Crystal, Case, Theory, Remark, net areal density of Ir atoms added per cycle at 300 °C [atoms/nm²], net areal density of Ir atoms added per cycle at 400 °C [atoms/nm²]
thermal ALD cycle Ir(CH2CHCH2)3 / purge / CH3CH2OH / purge for Ir on Ir(111), "doses: 10 Pa for 2 s then 100 Pa for 10 s, with 5 s purges", a mean-field microkinetic model on rev-vdW-DF2 (worse than guessing on published processes), "this model missed its lab check; the precursor already loosens a ligand as it lands; the model has no sink for the precursor's carbon, so any that stays limits growth; unlimited, CVD-like growth from an endless supply of gas, with solid C favoured", 0.18, 0.58